1. magnesium germanium phosphide (001) [I4̄2d]/boron nitride (100) [F4̄3m]: r2SCAN+rVV10 work of separation 2.41 J/m^2, shortest interatomic distance across the interface 1.79 Å, interface dipole (ID) -2.70 eV
2. P42/mnm RuO2(100) on Pm-3m VRh3(110): r2SCAN+rVV10 work of separation 3.39 J/m^2, shortest interatomic distance across the interface 1.78 Å, work function difference (RuO₂ minus VRh₃) 1.46 eV
3. Bi₄Te₃ (101̄1) [R3̄m]/lanthanum oxychloride (001) [P4/nmm]: r2SCAN+rVV10 work of separation 0.21 J/m^2, shortest interatomic distance across the interface 3.22 Å, interface dipole (ID) -0.18 eV
4. lithium cyanamide (101) [I4/mmm]/tin monoxide (001) [P4/nmm]: r2SCAN+rVV10 work of separation 0.21 J/m^2, shortest interatomic distance across the interface 3.22 Å, interface dipole (ID) -0.11 eV
5. YCo₅ (101̄0) [P6/mmm]/dicalcium silicide (001) [Pnma]: r2SCAN+rVV10 (remark: this method failed a lab check: work of separation) work of separation 2.46 J/m^2
6. Cu₃Sn (001) [Pmmn]/CaZn₂As₂ (101̄1) [P3̄m1]: r2SCAN+rVV10 (remark: this method failed a lab check: work of separation) work of separation 0.72 J/m^2
7. copper(I) bromide (110) [F4̄3m]/zinc silicon arsenide (110) [I4̄2d]: r2SCAN+rVV10 work of separation 0.88 J/m^2, shortest interatomic distance across the interface 2.28 Å, interfacial dipole step Δ_dip 0.00 eV
8. polar orthorhombic hafnia-type zirconia (210) with a Cu₃Au (111) overlayer: r2SCAN+rVV10 (remark: this method failed a lab check: a work of adhesion's change between two substrates) work of separation 1.04 J/m^2, W_adh (upper limit 2 × metal surface energy) 1.04 J/m^2, equilibrium contact angle 111 °